Computed values

- In0.125Ga0.875As/AlAs0.9375P0.0625 on GaAs(001): HSE06 with spin–orbit coupling conduction band offset of AlAs<sub>0.9375</sub>P<sub>0.0625</sub> with respect to In<sub>0.125</sub>Ga<sub>0.875</sub>As 0.234 eV, valence band offset of In<sub>0.125</sub>Ga<sub>0.875</sub>As with respect to AlAs<sub>0.9375</sub>P<sub>0.0625</sub> 0.663 eV, computed band gap of In<sub>0.125</sub>Ga<sub>0.875</sub>As 1.089 eV, computed band gap of AlAs<sub>0.9375</sub>P<sub>0.0625</sub> 1.987 eV
- Al0.25Ga0.75As0.25Sb0.75/AlSb on AlSb(001): HSE06 with spin–orbit coupling conduction band offset of AlSb with respect to Al<sub>0.25</sub>Ga<sub>0.75</sub>As<sub>0.25</sub>Sb<sub>0.75</sub> 0.624 eV, valence band offset of Al<sub>0.25</sub>Ga<sub>0.75</sub>As<sub>0.25</sub>Sb<sub>0.75</sub> with respect to AlSb 0.339 eV, computed band gap of Al<sub>0.25</sub>Ga<sub>0.75</sub>As<sub>0.25</sub>Sb<sub>0.75</sub> 0.580 eV, computed band gap of AlSb 1.543 eV
- Si<sub>0.09375</sub>Ge<sub>0.90625</sub>–AlAs<sub>0.9375</sub>Sb<sub>0.0625</sub> heterointerface (substrate: GaAs(110)): HSE06 with spin–orbit coupling (remark: this method failed a lab check: barrier for electrons) conduction band offset of AlAs<sub>0.9375</sub>Sb<sub>0.0625</sub> with respect to Si<sub>0.09375</sub>Ge<sub>0.90625</sub> -0.020 eV
- PbZrO<sub>3</sub>–Sr<sub>0.5</sub>Ca<sub>0.5</sub>ZrO<sub>3</sub> heterointerface (substrate: PbZrO<sub>3</sub>(001)): a dielectric-dependent hybrid with spin–orbit coupling (remark: this method failed a lab check: barrier for electrons) conduction band offset of Sr<sub>0.5</sub>Ca<sub>0.5</sub>ZrO<sub>3</sub> with respect to PbZrO<sub>3</sub> 1.198 eV
- SrSnO<sub>3</sub>–PbTiO<sub>3</sub> heterointerface (substrate: SrSnO<sub>3</sub>(001)): a dielectric-dependent hybrid with spin–orbit coupling (remark: this method failed a lab check: barrier for electrons) conduction band offset of PbTiO<sub>3</sub> with respect to SrSnO<sub>3</sub> -0.177 eV
- In<sub>0.0625</sub>Al<sub>0.875</sub>Ga<sub>0.0625</sub>As–In<sub>0.3125</sub>Ga<sub>0.6875</sub>As<sub>0.125</sub>P<sub>0.8125</sub>Sb<sub>0.0625</sub> heterointerface (substrate: GaAs(110)): HSE06 with spin–orbit coupling conduction band offset of In<sub>0.3125</sub>Ga<sub>0.6875</sub>As<sub>0.125</sub>P<sub>0.8125</sub>Sb<sub>0.0625</sub> with respect to In<sub>0.0625</sub>Al<sub>0.875</sub>Ga<sub>0.0625</sub>As -0.049 eV, valence band offset of In<sub>0.0625</sub>Al<sub>0.875</sub>Ga<sub>0.0625</sub>As with respect to In<sub>0.3125</sub>Ga<sub>0.6875</sub>As<sub>0.125</sub>P<sub>0.8125</sub>Sb<sub>0.0625</sub> -0.234 eV, computed band gap of In<sub>0.0625</sub>Al<sub>0.875</sub>Ga<sub>0.0625</sub>As 1.888 eV, computed band gap of In<sub>0.3125</sub>Ga<sub>0.6875</sub>As<sub>0.125</sub>P<sub>0.8125</sub>Sb<sub>0.0625</sub> 1.606 eV
- AlSb/In0.875Ga0.125As0.75Sb0.25 on GaSb(110): HSE06 with spin–orbit coupling conduction band offset of In<sub>0.875</sub>Ga<sub>0.125</sub>As<sub>0.75</sub>Sb<sub>0.25</sub> with respect to AlSb -1.280 eV, valence band offset of AlSb with respect to In<sub>0.875</sub>Ga<sub>0.125</sub>As<sub>0.75</sub>Sb<sub>0.25</sub> -0.042 eV, computed band gap of AlSb 1.433 eV, computed band gap of In<sub>0.875</sub>Ga<sub>0.125</sub>As<sub>0.75</sub>Sb<sub>0.25</sub> 0.112 eV
- GaAs/GaAs0.875P0.125 on In0.1875Al0.8125P(001): HSE06 with spin–orbit coupling conduction band offset of GaAs<sub>0.875</sub>P<sub>0.125</sub> with respect to GaAs 0.060 eV, valence band offset of GaAs with respect to GaAs<sub>0.875</sub>P<sub>0.125</sub> 0.073 eV, computed band gap of GaAs 1.408 eV, computed band gap of GaAs<sub>0.875</sub>P<sub>0.125</sub> 1.540 eV
- CdTe–Cd<sub>0.8125</sub>Mg<sub>0.1875</sub>Te heterointerface (substrate: Hg<sub>0.125</sub>Cd<sub>0.875</sub>Te(001)): HSE06 with spin–orbit coupling conduction band offset of Cd<sub>0.8125</sub>Mg<sub>0.1875</sub>Te with respect to CdTe 0.171 eV, valence band offset of CdTe with respect to Cd<sub>0.8125</sub>Mg<sub>0.1875</sub>Te 0.118 eV, computed band gap of CdTe 1.266 eV, computed band gap of Cd<sub>0.8125</sub>Mg<sub>0.1875</sub>Te 1.554 eV
- Ba<sub>0.5</sub>Sr<sub>0.5</sub>HfO<sub>3</sub>–KTa<sub>0.5</sub>Nb<sub>0.5</sub>O<sub>3</sub> heterointerface (substrate: Sr<sub>0.5</sub>Pb<sub>0.5</sub>SnO<sub>3</sub>(001)): a dielectric-dependent hybrid with spin–orbit coupling (remark: this method failed a lab check: barrier for electrons) conduction band offset of KTa<sub>0.5</sub>Nb<sub>0.5</sub>O<sub>3</sub> with respect to Ba<sub>0.5</sub>Sr<sub>0.5</sub>HfO<sub>3</sub> -2.418 eV
- In<sub>0.4375</sub>Ga<sub>0.5625</sub>As<sub>0.3125</sub>P<sub>0.6875</sub>–In<sub>0.4375</sub>Al<sub>0.25</sub>Ga<sub>0.3125</sub>As<sub>0.125</sub>P<sub>0.875</sub> heterointerface (substrate: GaAs(001)): HSE06 with spin–orbit coupling conduction band offset of In<sub>0.4375</sub>Al<sub>0.25</sub>Ga<sub>0.3125</sub>As<sub>0.125</sub>P<sub>0.875</sub> with respect to In<sub>0.4375</sub>Ga<sub>0.5625</sub>As<sub>0.3125</sub>P<sub>0.6875</sub> 0.248 eV, valence band offset of In<sub>0.4375</sub>Ga<sub>0.5625</sub>As<sub>0.3125</sub>P<sub>0.6875</sub> with respect to In<sub>0.4375</sub>Al<sub>0.25</sub>Ga<sub>0.3125</sub>As<sub>0.125</sub>P<sub>0.875</sub> 0.294 eV, computed band gap of In<sub>0.4375</sub>Ga<sub>0.5625</sub>As<sub>0.3125</sub>P<sub>0.6875</sub> 1.565 eV, computed band gap of In<sub>0.4375</sub>Al<sub>0.25</sub>Ga<sub>0.3125</sub>As<sub>0.125</sub>P<sub>0.875</sub> 2.107 eV
- Si<sub>0.25</sub>Ge<sub>0.71875</sub>Sn<sub>0.03125</sub>–Si<sub>0.5</sub>Ge<sub>0.5</sub> heterointerface (substrate: Si<sub>0.5</sub>Ge<sub>0.5</sub>(001)): HSE06 with spin–orbit coupling conduction band offset of Si<sub>0.5</sub>Ge<sub>0.5</sub> with respect to Si<sub>0.25</sub>Ge<sub>0.71875</sub>Sn<sub>0.03125</sub> -0.121 eV, valence band offset of Si<sub>0.25</sub>Ge<sub>0.71875</sub>Sn<sub>0.03125</sub> with respect to Si<sub>0.5</sub>Ge<sub>0.5</sub> 0.350 eV, computed band gap of Si<sub>0.25</sub>Ge<sub>0.71875</sub>Sn<sub>0.03125</sub> 0.739 eV, computed band gap of Si<sub>0.5</sub>Ge<sub>0.5</sub> 0.968 eV
- β-Al<sub>0.75</sub>Ga<sub>1.25</sub>O<sub>3</sub>–β-In<sub>0.25</sub>Ga<sub>1.75</sub>O<sub>3</sub> heterointerface (substrate: β-Ga<sub>2</sub>O<sub>3</sub>(001)): a dielectric-dependent hybrid with spin–orbit coupling conduction band offset of β-In<sub>0.25</sub>Ga<sub>1.75</sub>O<sub>3</sub> with respect to β-Al<sub>0.75</sub>Ga<sub>1.25</sub>O<sub>3</sub> -0.815 eV, computed band gap of β-Al<sub>0.75</sub>Ga<sub>1.25</sub>O<sub>3</sub> 5.714 eV, computed band gap of β-In<sub>0.25</sub>Ga<sub>1.75</sub>O<sub>3</sub> 4.863 eV
- In<sub>0.125</sub>Ga<sub>0.875</sub>As<sub>0.75</sub>P<sub>0.25</sub>–GaAs heterointerface (substrate: GaAs(001)): HSE06 with spin–orbit coupling conduction band offset of GaAs with respect to In<sub>0.125</sub>Ga<sub>0.875</sub>As<sub>0.75</sub>P<sub>0.25</sub> 0.005 eV, valence band offset of In<sub>0.125</sub>Ga<sub>0.875</sub>As<sub>0.75</sub>P<sub>0.25</sub> with respect to GaAs -0.077 eV, computed band gap of In<sub>0.125</sub>Ga<sub>0.875</sub>As<sub>0.75</sub>P<sub>0.25</sub> 1.377 eV, computed band gap of GaAs 1.304 eV
- In0.3125Al0.5Ga0.1875As/AlAs0.6875Sb0.3125 on GaP0.4375Sb0.5625(001): HSE06 with spin–orbit coupling conduction band offset of AlAs<sub>0.6875</sub>Sb<sub>0.3125</sub> with respect to In<sub>0.3125</sub>Al<sub>0.5</sub>Ga<sub>0.1875</sub>As 0.193 eV, valence band offset of In<sub>0.3125</sub>Al<sub>0.5</sub>Ga<sub>0.1875</sub>As with respect to AlAs<sub>0.6875</sub>Sb<sub>0.3125</sub> -0.139 eV, computed band gap of In<sub>0.3125</sub>Al<sub>0.5</sub>Ga<sub>0.1875</sub>As 1.545 eV, computed band gap of AlAs<sub>0.6875</sub>Sb<sub>0.3125</sub> 1.599 eV
- InP–In<sub>0.625</sub>Al<sub>0.375</sub>As<sub>0.8125</sub>Sb<sub>0.1875</sub> heterointerface (substrate: InP(001)): HSE06 with spin–orbit coupling conduction band offset of In<sub>0.625</sub>Al<sub>0.375</sub>As<sub>0.8125</sub>Sb<sub>0.1875</sub> with respect to InP 0.077 eV, valence band offset of InP with respect to In<sub>0.625</sub>Al<sub>0.375</sub>As<sub>0.8125</sub>Sb<sub>0.1875</sub> -0.568 eV, computed band gap of InP 1.384 eV, computed band gap of In<sub>0.625</sub>Al<sub>0.375</sub>As<sub>0.8125</sub>Sb<sub>0.1875</sub> 0.893 eV
- AlN/GaN on Al0.5Ga0.5N(0001): HSE06 with spin–orbit coupling conduction band offset of GaN with respect to AlN -1.377 eV, computed band gap of AlN 5.356 eV, computed band gap of GaN 3.288 eV; vs expt.: the interface of GaN with AlN (wurtzite): conduction band offset 2 eV (in size, (0001) face)
- AgTa<sub>0.75</sub>Sb<sub>0.25</sub>O<sub>3</sub>–KNb<sub>0.25</sub>Sb<sub>0.75</sub>O<sub>3</sub> heterointerface (substrate: KNb<sub>0.25</sub>Sb<sub>0.75</sub>O<sub>3</sub>(001)): a dielectric-dependent hybrid with spin–orbit coupling (remark: this method failed a lab check: barrier for electrons) conduction band offset of KNb<sub>0.25</sub>Sb<sub>0.75</sub>O<sub>3</sub> with respect to AgTa<sub>0.75</sub>Sb<sub>0.25</sub>O<sub>3</sub> -0.945 eV
- PbSnO<sub>3</sub>–BaZr<sub>0.75</sub>Sn<sub>0.25</sub>O<sub>3</sub> heterointerface (substrate: BaZr<sub>0.75</sub>Sn<sub>0.25</sub>O<sub>3</sub>(001)): a dielectric-dependent hybrid with spin–orbit coupling (remark: this method failed a lab check: barrier for electrons) conduction band offset of BaZr<sub>0.75</sub>Sn<sub>0.25</sub>O<sub>3</sub> with respect to PbSnO<sub>3</sub> 1.857 eV
- BiInO<sub>3</sub>–BaTiO<sub>3</sub> heterointerface (substrate: BaTiO<sub>3</sub>(001)): a dielectric-dependent hybrid with spin–orbit coupling (remark: this method failed a lab check: barrier for electrons) conduction band offset of BaTiO<sub>3</sub> with respect to BiInO<sub>3</sub> -1.049 eV
- Si<sub>0.6875</sub>Ge<sub>0.3125</sub>–Si<sub>0.875</sub>Ge<sub>0.0625</sub>Sn<sub>0.0625</sub> heterointerface (substrate: Si<sub>0.90625</sub>Ge<sub>0.09375</sub>(001)): HSE06 with spin–orbit coupling conduction band offset of Si<sub>0.875</sub>Ge<sub>0.0625</sub>Sn<sub>0.0625</sub> with respect to Si<sub>0.6875</sub>Ge<sub>0.3125</sub> -0.102 eV, valence band offset of Si<sub>0.6875</sub>Ge<sub>0.3125</sub> with respect to Si<sub>0.875</sub>Ge<sub>0.0625</sub>Sn<sub>0.0625</sub> 0.029 eV, computed band gap of Si<sub>0.6875</sub>Ge<sub>0.3125</sub> 0.940 eV, computed band gap of Si<sub>0.875</sub>Ge<sub>0.0625</sub>Sn<sub>0.0625</sub> 0.867 eV
- Al<sub>0.0625</sub>Ga<sub>0.9375</sub>As<sub>0.75</sub>P<sub>0.25</sub>–AlAs<sub>0.5625</sub>P<sub>0.4375</sub> heterointerface (substrate: GaAs(001)): HSE06 with spin–orbit coupling conduction band offset of AlAs<sub>0.5625</sub>P<sub>0.4375</sub> with respect to Al<sub>0.0625</sub>Ga<sub>0.9375</sub>As<sub>0.75</sub>P<sub>0.25</sub> -0.272 eV, valence band offset of Al<sub>0.0625</sub>Ga<sub>0.9375</sub>As<sub>0.75</sub>P<sub>0.25</sub> with respect to AlAs<sub>0.5625</sub>P<sub>0.4375</sub> 0.617 eV, computed band gap of Al<sub>0.0625</sub>Ga<sub>0.9375</sub>As<sub>0.75</sub>P<sub>0.25</sub> 1.568 eV, computed band gap of AlAs<sub>0.5625</sub>P<sub>0.4375</sub> 1.914 eV
- CdS<sub>0.4375</sub>Se<sub>0.5625</sub>–Hg<sub>0.5625</sub>Cd<sub>0.4375</sub>Se<sub>0.9375</sub>Te<sub>0.0625</sub> heterointerface (substrate: GaSb(001)): HSE06 with spin–orbit coupling conduction band offset of Hg<sub>0.5625</sub>Cd<sub>0.4375</sub>Se<sub>0.9375</sub>Te<sub>0.0625</sub> with respect to CdS<sub>0.4375</sub>Se<sub>0.5625</sub> -0.718 eV, valence band offset of CdS<sub>0.4375</sub>Se<sub>0.5625</sub> with respect to Hg<sub>0.5625</sub>Cd<sub>0.4375</sub>Se<sub>0.9375</sub>Te<sub>0.0625</sub> -0.513 eV, computed band gap of CdS<sub>0.4375</sub>Se<sub>0.5625</sub> 1.574 eV, computed band gap of Hg<sub>0.5625</sub>Cd<sub>0.4375</sub>Se<sub>0.9375</sub>Te<sub>0.0625</sub> 0.343 eV
- Zn0.375Mg0.625S0.5Te0.5/Al0.25Ga0.75P0.25Sb0.75 on InP(110): HSE06 with spin–orbit coupling (remark: this method failed a lab check: barrier for electrons) conduction band offset of Al<sub>0.25</sub>Ga<sub>0.75</sub>P<sub>0.25</sub>Sb<sub>0.75</sub> with respect to Zn<sub>0.375</sub>Mg<sub>0.625</sub>S<sub>0.5</sub>Te<sub>0.5</sub> -0.139 eV